With HISS, we obtain for CrIn in Fd-3m a mean density of states in a window of roughly ±0.2 eV centred on EF of 0.295 states/eV per atom and a maximum local spin moment of 4.369 Bohr magnetons.
Calculations on Zr7Te in Fm-3m with MS2 yield a mean density of states in a window of roughly ±0.2 eV centred on EF of 1.135 states/eV per atom.
With PBEsol, we obtain for Ti2PSb in P63/mmc (+2% uniaxial strain along [11-20], other dimensions held) a mean density of states in a window of roughly ±0.2 eV centred on EF of 0.360 states/eV per atom, an energy relative to the unstrained structure of 3.277 meV per atom and a tension-positive uniaxial stress of 3.784 GPa.
Calculations on elpasolite Cs2KVF6 with LDA (VWN) yield a mean density of states in a window of roughly ±0.2 eV centred on EF of 0.824 states/eV per atom, a spin polarization P close to the Fermi level of 100 % and a maximum local spin moment of 1.645 Bohr magnetons.